ωB97M-V/SMD//B3LYP-D4 with no outer waters predicts that [Ge(C2H5O2)(OH)3] in water (tetrahedral, singlet, ligand bound by 1 alcohol O, protonated at alcohol O; ligand, in any protonation state: ethylene glycol) has a highest occupied orbital eigenvalue εH of -10.622 eV, a LUMO energy (may be a diffuse state) of 0.632 eV, a continuum-model energy of solvation of -93.1 kJ mol⁻¹ and a total dipole moment of 8.39 D. PBE0-D3(BJ) on r2SCAN+rVV10 geometries gives the reaction Si-N + HF → Si-F + H-N of one molecule with one Si-N bond in amorphous SiOCN with 11% H (modelled as Si40O40N18C10H14) (at one 1.75 Å bond picked for a low product, with the attacked Si bonded to 2 O and 2 N, and the leaving N to 3 Si at angles of 125° and 126° to the bond) (remark: not checked against measurements; the glass is a bond-switching model) a relative energy ΔE of the reactant complex (free gas + empty glass = 0) of -0.41 eV. r2SCAN-D4//ωB97X-D3(BJ) gives the gas-phase dissociative electron attachment e⁻ + MoPhF5 → MoF5⁻ + Ph (remark: not checked against measurements) a thermochemical threshold Eth(0 K) of -1.23 eV. RPBE//r2SCAN+rVV10 gives hexanethiol adsorbed on clean Mo(110) surface (supercell area of 1.12 nm²) (remark: not checked against measurements) a molecular E_ads, negative for exothermic adsorption of -0.66 eV. rev-vdW-DF2//r2SCAN+rVV10 predicts that the reaction [C4H8O]H* + Ru(EtCp)2 → [C4H8O]Ru(EtCp)* + EtCpH (Ru(EtCp)2 = bis(ethylcyclopentadienyl)ruthenium) at a full inhibitor layer of butanal (bound by butanal + H* → C4H9O*; 3.0 per nm²) on hydroxylated m-ZrO2(-111) with 4.5 bridging OH/nm² (supercell area of 1.33 nm²) (remark: not checked against measurements; from a constrained structure, not a true saddle) has an energy of the transition state with respect to the separated reactants of 1.44 eV and an activation energy Ea referenced to the adsorbed state of 1.98 eV. transition-state theory on optB88-vdW//r2SCAN+rVV10 predicts that the reaction O-[C3H9Si]* + Zr(NMe2)4 → O-Zr(NMe2)3* + [C3H9Si]NMe2 (Zr(NMe2)4 = tetrakis(dimethylamido)zirconium) at a full inhibitor layer of (dimethylamino)trimethylsilane (bound by SiMe3(NMe2) + H* → SiC3H9* + C2H7N; 2.8 per nm²), less one molecule per cell, on amorphous SiO2 surface bearing 4.1 OH groups per nm² (at a gas pressure of 10 Pa, in a 1.45 nm² simulation cell) (remark: not checked against measurements; one patch of a glass that a learned potential made; the slab has a lower form; with estimated vibrations) has a base-10 logarithm of the unimolecular rate constant from the adsorbed state in s⁻¹ at 250 °C of -12.9. r2SCAN + T-matrix and Boltzmann transport gives beryllium substituting for zinc in ZnSe (N_defect = 1E+20 cm-3, zero defect charge) (remark: this method missed its lab check; a lower structure may have been missed; this charge state may not be the stable one) an average phonon-defect scattering rate at 0.5 THz of 0.023 ns⁻¹, an average phonon-defect scattering rate at 1 THz of 0.52 ns⁻¹, an average phonon-defect scattering rate at 1.5 THz of 4.0 ns⁻¹, an average phonon-defect scattering rate at 2 THz of 18 ns⁻¹ and an average phonon-defect scattering rate at 3 THz of 58 ns⁻¹. DFT (LDA) gives perovskite (SrTiO3)_4 containing 1 substitutional Ba at Sr positions ((001) film clamped to the lattice of SrMoO3, space group Pm, pseudocubic axes a ≤ b) (remark: the same calculation in r2SCAN+rVV10 missed its lab check; for one orientation of the dopants; the cell is polar, so this may be a frozen ferroelectric's response; r2SCAN+rVV10 missed a lab check of how strain shifts anatase's soft mode; omits the quantum motion that keeps real SrTiO3 non-polar) a soft-mode frequency along the a axis of 102 cm-1, a frequency of the soft mode polarized along b of 102 cm-1, a polar soft-mode frequency ωSM along c of 98 cm-1, a relative weight of the soft mode in the phonon part of the permittivity (E ∥ a) of 0.19, a relative contribution of the soft mode to the lattice dielectric constant along b of 0.13 and a proportion of the ionic dielectric response along c arising from the soft phonon of 0.24.